Calculated properties

1. Ge(111), with one Cl on each top Ge atom, after adsorbing 2.4 O per nm², reaction H2O(g) → O(surface) + H2(g), 1.25 nm² cell: r²SCAN+rVV10 (remark: this method missed its lab check on metals; a rebuilt layer, which a real surface needn't reach) mean ΔE_rxn from zero up to this coverage 0.51 eV
2. α-quartz SiO2 (P3221), complex formed by B at the Si position and P at the Si position, net magnetization 1 μB (q = -1), 0 μB (q = -2), metastable geometry for q = -1: HSE06 (remark: one charge is never the lowest (negative U); the pair isn't bound at some charges; such energies were too low in their lab check) E_opt (vertical), electron photoionization to the conduction band from charge -2 4.93 eV, vertical emission energy for recombination of a valence band hole with the defect in charge state -2 2.90 eV
3. BN (F-43m), complex formed by Si at the B position and a vacant N site, minimum-energy configuration at every charge state: r²SCAN (remark: not checked against measurements) Ω_rel at q = 0 3.2 Å3, rate of change of formation energy with (001) in-plane biaxial tensile strain at charge 0 -124 meV/%, strain derivative of the defect formation energy for uniaxial stress along [110] (tensile strain positive), charge state 0, minimum over defect orientations -167 meV/%, strain derivative of the defect formation energy for uniaxial stress along [110] (tensile strain positive), charge state 0, maximum over defect orientations 42 meV/%
4. aqueous oxidation of the Ge-Ge bond of Ge(OGeH3)(GeH3)2-GeH3 (a cluster model of germanium under its native oxide) by peracetic acid, multistep oxidation in 1 M etchant with 3 extra explicit solvent waters: r²SCAN-D4/SMD//B3LYP-D4 (remark: this method missed its lab check; the change with temperature is unreliable; ωB97M-V's barriers for Ge and SiGe are far above those from measured etch rates) log10(k_Eyring/s⁻¹) per bond at 80 °C with 1 mol/L etchant -1.2
5. the reaction CH3CH2CH2* → CH3CH2CH* + H* on Al/Cu-terminated η2-CuAl(001) (axes b < c < a): RPBE//rev-vdW-DF2 (remark: the barrier may be too low, as DFT didn't follow the whole path) activation barrier relative to the adsorbed reactant 1.93 eV
6. interstitial oxygen in amorphous indium zinc oxide (In:Zn = 1:3), site hosting a peroxo group at defect charge 0, one O having Zn neighbors at 1.98 and 2.00 Å, its partner Zn at 1.99 Å and In at 2.14 Å: DD-PBE0 (remark: a learned potential made the glass; not checked against measurements, and a related check on crystals missed; one site in one model; includes a lasting rearrangement of the glass) (0/−2) CTL below the CBM 0.86 eV, (0/−2) CTL above the VBM 1.99 eV
7. a-InGaO (In:Ga = 1:5), H atom (of a hydroxyl; nearest O at 0.984 and 1.70 Å; its O has Ga at 1.98 Å (which has 5 O), In at 2.11 Å (4 O)) at interstitial H (charge -1; as a hydroxyl; nearest metals Ga at 2.4 Å, In at 2.6 Å, Ga at 2.6 Å, Ga at 2.9 Å and In at 3.2 Å): HSE06 on r²SCAN geometries (remark: such values missed their lab check, which had only other elements; a learned potential made the glass; metals trap two of the electrons, and in HSE06 such forms are almost never as stable as charge +1; includes a lasting rearrangement of the glass) nuclear quadrupole coupling constant C_Q of ²H 0.230 MHz, EFG asymmetry parameter η 0.08
8. O vacancy close to the o-HfO2(100)/a-SiO2 heterointerface, 3.0 Å from interface 2 on the orthorhombic HfO2 side, site coordinated by 4 Hf: TASK (remark: one site in one model; the same calculation in HSE06 missed its lab check) U_eff (q = 0) 1.38 eV, U_eff (q = -1) -0.31 eV
9. gallium nitride (GaN), complex formed by F at the N position and Zn at the Ga position, charge -1, atom: F with 2 Ga at 1.89 to 2.14 Å and 1 Zn at 2.08 Å, part of the defect: r²SCAN net Bader charge on F in the ground state -0.84 e
10. the aqueous equilibrium [Ru(H2O)6]²⁺ + I⁻ ⇌ [RuI(H2O)5]⁺ + H2O: ωB97M-V/SMD//B3LYP-D4 with 12 explicit outer waters plus a DLPNO-CCSD(T) correction found without them (remark: the same calculation in ωB97M-V/SMD missed its lab check; the method's mean absolute error on like measurements is 2.3 log units; a structure keeps a stray imaginary mode) log10 of the stability constant at 25 °C 2.3
11. rutile SnO2 (P42/mnm), Ni at the Sn position, total magnetization (μB): 1 for q = +1, 0 for q = 0: HSE06 (remark: from an extrapolated curve; such values missed their lab check) Franck–Condon relaxation energy in charge state +1 after a vertical transition from charge state 0 0.90 eV, Huang-Rhys parameter for charge state +1, from the relaxed geometry of charge state 0 27
12. intermediate in the gas-phase exchange of ligands between TaH2Br3 and AlH3 to give TaH3Br2 and AlH2Br, S = 0, new bonds formed and old bonds not yet broken: r²SCAN-D4//ωB97X-D3(BJ) (remark: not checked against measurements) enthalpy minus the summed enthalpies of the isolated reactants, all at 298 K -129.3 kJ mol⁻¹
13. hydroxylated monoclinic HfO2(-111), with 2.3 terminal OH and 2.3 bridging OH per nm², reaction O-H* + NbF5 → O-NbF4* + HF (first ligand exchange), 1.31 nm² cell: HSE06-D3(BJ)//r²SCAN+rVV10 (remark: not checked against measurements) energy of reaction ΔEr (reactants and products both separated) -2.39 eV, pre-desorption reaction energy E_rxn (vs. separated reactants) -2.53 eV, E_des of the gas-phase product 0.14 eV
14. surface step SiH3N(CH3)2* → N(CH3)2* + SiH3* on Si-terminated tetragonal MoSi2(112) with a preadsorbed Si coverage of 16.9 nm⁻², lateral cell area: 1.24 nm²: optB88-vdW//rev-vdW-DF2 (remark: the same calculation in rev-vdW-DF2 missed its lab check on clean surfaces' barriers; the layer has a lower arrangement that the search missed; the surface itself rearranges; the layer rearranges into a lower form than its reference) apparent activation energy relative to the gas-phase reactant -0.85 eV, ΔETS relative to the clean surface (gas-phase reference for both) -0.02 eV
15. a-InGaO (In:Ga = 3:1), Ga atom (neighbours O at 1.81, 1.87 and 1.87 Å; H at 1.56 Å; nearest metal Ga at 3.04 Å; 1.56 Å from the defect) at an O vacancy holding one H (charge -1; as H on metal; the missing O was bonded to 2 In and 2 Ga; nearest metals Ga at 1.8 Å, In at 2.3 Å, In at 2.6 Å, Ga at 3.4 Å and Ga at 3.5 Å): LAK ΔSCF on r²SCAN geometries (remark: not checked against measurements; a learned potential made the glass; the structure isn't a minimum in HSE06; it may ionize in a larger cell; metals trap two of the electrons, and in HSE06 such forms are almost never as stable as charge +1; includes a lasting rearrangement of the glass; without the cell's charged background, about 0.2 eV higher per unit of positive charge) ΔBE(Ga 2p) relative to the Ga mean in the defect-free film -0.17 eV
16. monoclinic ZrO2 (P21/c), Cl on O's site next to Ta on Zr's site, in its lowest form at each charge: r²SCAN (remark: not checked against measurements) relaxation volume of the defect with charge +1, electron chemical potential at the VBM -0.3 Å3, relaxation volume in charge state +1 with the Fermi level at the conduction band minimum -0.2 Å3
17. ScAl intermetallic (Pm-3m), Pd diffusion via vacancies, substitutional on the Al site, paired with an Al vacancy, chemical potentials limited by the elemental phases or spontaneous vacancy formation, competing compounds neglected: PBEsol on r²SCAN geometries (remark: the same calculation in r2SCAN missed its lab check; the whole cell distorts, so it may depend on the cell's size; an upper bound; diffusion in real samples may be far faster) diffusion activation energy at the equilibrium vacancy concentration under Sc-rich conditions 3.01 eV, diffusion activation energy at the equilibrium vacancy concentration under Al-rich conditions 3.94 eV
18. TS3 structure for aqueous OH⁻ cleavage of the Si-Si bond of the silicon cluster model Si(SiH3)2(OH)-SiH3, no further explicit waters, etchant at 1 mol/L, associative path; at this point: H transfer: B3LYP-D4/C-PCM Si–Si(leaving group) distance 3.999 Å, magnitude of the imaginary vibrational frequency 1125 cm-1
19. the aqueous cleavage of the Si-C bond of Si(OH)3-CF3 (a cluster model of a low-k film, as made or after a plasma) by OH⁻, 3 further explicit waters, etchant at 1 mol/L, associative path: PBE0-D3(BJ)/SMD//B3LYP-D4 (remark: this method missed its lab check) G(reactant complex) − G(separated reactants) at 25 °C -34.5 kJ mol⁻¹, free energy of TS1 (Si–O formation with H transfer) relative to the isolated reactants at 25 °C 19.5 kJ mol⁻¹, Gibbs free energy of the intermediate (adduct) relative to the separated reactants at 25 °C -28.5 kJ mol⁻¹, G(TS2) − ΣG(isolated reactants) for Si–C bond breaking with H transfer at 25 °C 14.4 kJ mol⁻¹, ΔGPC relative to isolated reactants (T = 25 °C) -123.3 kJ mol⁻¹
20. R3m-phase InGaZnO4 doped on the O site at Br/(Br + O) = 2.78 at.% (1.4×10²¹ Br atoms/cm³), Ga and Zn in separate layers, periodic neutral dopants, site beside 1 Ga and 3 Zn, undoped r2SCAN lattice, site symmetry m, no SOC: HSE06 on r²SCAN geometries (remark: not checked against measurements) Ω_cell × rms electron–dopant matrix element Mkk′ for k and k′ 0.73 Å⁻¹ apart at 1.51 eV from the band edge 28 eV Å³
21. H-covered Si(110) (one H on each first-layer Si) after incorporating 3.2 HCl units per nm² of surface, recoil ejection of H from the surface, H atom 0.97 Å below the topmost atom, with 1 H-Si bond to the surface, recoil along the outward surface normal, 1.25 nm² cell, 0 K: r²SCAN H–Si internuclear separation for the bond holding it to the surface before the recoil is applied 1.47 Å, q(H) of the kicked atom (Bader partitioning, before recoil) -0.60 e
22. formation of [Ce(C6H4O2)2(C6H5O2)(OH)]³⁻ and 3 H2O from [Ce(C6H4O2)2(H2O)4]⁻ and C6H4O2²⁻ in water, ligand, in any protonation state: catecholate: PBE0-D3(BJ)/SMD//B3LYP-D4 with no outer waters (remark: the same calculation in ωB97M-V/SMD missed its lab check; the method's mean absolute error on like measurements is 10.0 log units) log10 of the stability constant at 25 °C 12.9
23. low-density a-InGaZnO4 (ρ = 5.53 g/cm³), O atom (bonded to 2 Ga and 1 Zn; 2.40 Å from the defect) at an O vacancy with one H 2.7 Å away (charge -1; as H on metal; the missing O was bonded to 1 Ga and 2 Zn; the metals nearest to the vacant site are Ga at 1.4 Å, Zn at 1.8 Å, Ga at 2.9 Å, Zn at 3.4 Å and Ga at 3.7 Å): r²SCAN (remark: not checked against measurements; a learned potential made the glass; metals trap two of the electrons, and in HSE06 such forms are almost never as stable as charge +1; without the cell's charged background, about 0.2 eV higher per unit of positive charge; with the core hole its sign may differ) initial-state O 1s core-level binding energy shift relative to the O average in the defect-free film -0.46 eV, initial-state oxygen 1s core-electron binding energy minus that of the same atom without the defect -0.45 eV
24. fluorinated anatase TiO2(001), with 4.7 terminal F per nm², recoil ejection of F from the surface, F recoil perpendicular to and away from the surface, outermost site, 1 F–Ti surface bond, cell area 1.28 nm², 0 K: r²SCAN+rVV10 on r²SCAN geometries (remark: not checked against measurements) E_removal (neutral F to infinite separation, unrelaxed) 5.86 eV